Simulation summary

At the MEAM (force field) level, CoCu (space group R-3m) (at 10 GPa) shows an enthalpy with the P-3m1 phase taken as zero of 84.61 meV per atom.